We ran PET-OMAD-S (machine-learned potential) on CaSr2Te3 (P-3m1, trigonal) and found that its bulk modulus K is 36 GPa.
We ran rVV10 on Hf2SnSSe5 (P3m1) and found that its bulk modulus K is 35 GPa.
When Ga3AlYSr (R3m, rhombohedral) is calculated with PBEsol, the bulk modulus K is 66 GPa.
When SnGaInSrO6 (R3, rhombohedral) is calculated with MACE-MPA-0 (machine-learned potential), the bulk modulus K is 125 GPa.
We ran SevenNet-0 (machine-learned potential) on Mg2NiAg (P4/mmm) and found that its bulk modulus K is 87 GPa.
We ran PBEsol on AgZnScY (F-43m, cubic) and found that its bulk modulus K is 79 GPa.
When Ag6Sc2Mg3Ca (I4mm, tetragonal) is calculated with PBEsol, the bulk modulus K is 68 GPa.
When BiLuRa2O6 (Fm-3m, cubic) is calculated with r²SCAN, the bulk modulus K is 130 GPa.